Within PBEsol, TlYSeTe (P-6m2) is found to have a calculated energy gap of 0.69 eV.
A substitutional Mn impurity at the Ti site (8-fold site) in Ru3WTi4 (P4/mmm) (1 in every 16 substituted) was studied in PET-OMat-S (machine-learned potential), where its energy of substitution equals 1.64 eV.
NiNbGe (100) (Pnma) (d_slab = 9.4 Å) was studied in optB86b-vdW, where its electron work function equals 4.87 eV.
A neutral Mn vacancy (next to 12 Ni) in Mn2CoPt2Ni11 (Pmmm) (32-atom cell) was studied in PBEsol, where its near-Fermi-level density of states (DOS, window half-width ≈ 0.4 eV) equals 1.429 states/eV per atom, its spin polarization around the Fermi energy equals -33.26 %, its net μ_spin per cell equals 27.54 μB and its maximum spin magnetic moment on a single atom equals 3.256 μB.